MgCd₅Y₃Ag₃ [Imm2]
functional: DFT (PBEsol)
longitudinal sound velocity vl (polycrystalline): 3.735 km s⁻¹
speed of sound (shear waves, polycrystal): 1.831 km s⁻¹
elastic-constant Debye temperature TD: 222.2 K

HfCo6Si6 [P6/mmm], (10-11) surface, 7.3 Å film
functional: hybrid DFT (HSE06)
electron work function: 5.09 eV

AlGaGe₂O₇ [Cc]
functional: DFT (r2SCAN)
remark: doubtful
harmonic mean of the directional hole effective masses: 4.575 mₑ

Ta₂W₃Mo₂(101̄1) [R3̄m], 11.4 Å thick layer
functional: BLYP
remark: doubtful: it includes the strain energy of another functional's geometry
γ_surf: 2.48 J m⁻²

Y₂Cu₇Al [P4̄m2], silver-on-copper substitution (AgCu) (site 2 of 5), 1 of 28 replaced
functional: DFT (PBEsol)
near-Fermi-level density of states (DOS, window half-width ≈ 0.4 eV): 0.523 states/eV per atom

CsB₃H₈ [Cmcm]
functional: DFT (r2SCAN)
calculated maximum bandgap in the neighbourhood of the Fermi energy: 6.390 eV
calculated energy gap between occupied and unoccupied states: 6.390 eV

WMo₂Cr(110) [P4mm], 4.3 Å thick layer
functional: DFT (PBEsol)
electron work function: 4.61 eV

Na₂AuSn₃ [P6₃/mmc]
functional: DFT-LDA
remark: doubtful: it includes the strain energy of another functional's geometry
E_form: -0.29 eV atom⁻¹

Hg₂Zn₂S₃Te(112̄0) [P3m1], 8.1 Å thick layer
functional: hybrid DFT (HSE06)
ionisation energy: 5.78 eV

PrB₄ [P4/mbm]
functional: MACE-MPA-0 (machine-learned potential)
E_form: -0.56 eV atom⁻¹

Ag₂SnSe₃(010) [Cmc2₁], 11.0 Å thick layer
functional: hybrid DFT (HSE06)
calculated min. direct gap: 1.376 eV

ScFe₄Ga [F4̄3m], copper-on-iron substitution (CuFe), 1 of 16 replaced
functional: DFT (PBEsol)
energy of substitution: 0.43 eV

Zn3PbSe4 [Pm-3m]
functional: hybrid DFT (HSE06)
E_form: -0.42 eV atom⁻¹

MgZr3N [Pm-3m], P substituting for N, 1 in 8
functional: DFT (r2SCAN)
near-Fermi-level density of states (DOS, window half-width ≈ 0.4 eV): 0.558 states/eV per atom

Sc₂RuCo(110) [P4/mmm], 11.1 Å thick layer
functional: DFT (r2SCAN)
remark: doubtful
near-Fermi-level density of states (DOS, window half-width ≈ 0.2 eV): 0.785 states/eV per atom

BaSr₂Pd₂ [Cmc2₁]
functional: DFT (r2SCAN)
V/N: 34.5 Å^3/atom

In₃Ga₅P₈ [Amm2], silicon-on-phosphorus substitution (SiP) (site 1 of 5), 1 of 16 replaced
functional: DFT-LDA
remark: doubtful: it includes the strain energy of another functional's geometry
energy of substitution: 1.58 eV

RuIr₂NiAl₄(110) [P4mm], 6.3 Å thick layer
functional: DFT (r2SCAN)
γ_surf: 2.21 J m⁻²

U₃Ga₅ [Cmmm], germanium-on-gallium substitution (GeGa) (site 2 of 3), 10% Ge doping
functional: PBEsol+SOC
remark: doubtful
near-Fermi-level density of states (DOS, window half-width ≈ 0.4 eV): 1.520 states/eV per atom
net spin magnetization integrated over the cell: 3.065 Bohr magnetons
maximum site-projected spin moment: 0.576 Bohr magnetons
maximum absolute site-resolved orbital moment m_orb: 0.264 Bohr magnetons

orthorhombic BeSiN₂, antimony-on-beryllium substitution (SbBe), 1 of 8 replaced
functional: hybrid DFT (HSE06)
calculated maximum bandgap in the neighbourhood of the Fermi energy: 2.274 eV
calculated energy gap between occupied and unoccupied states: 0.776 eV
net spin magnetization integrated over the cell: 1 Bohr magnetons

TaMo₃ [C2/m]
functional: DFT (PBEsol)
remark: doubtful: it relaxed to a cell whose proportions differ from the given one's by over 8%
near-Fermi-level density of states (DOS, window half-width ≈ 0.2 eV): 0.455 states/eV per atom

HfZr₂Cu(110) [P4/mmm], 8.9 Å thick layer
functional: mBEEF
remark: doubtful: it includes the strain energy of another functional's geometry
γ_surf: 1.67 J m⁻²

Cd4ZnSe2Te3 [Imm2], (010) surface, 8.8 Å film
functional: DFT (PBEsol)
E_vac − E_CBM: 4.04 eV

La₂PdAgGe₂(112̄0) [P6̄m2], 11.0 Å thick layer
functional: WC
electron work function: 3.60 eV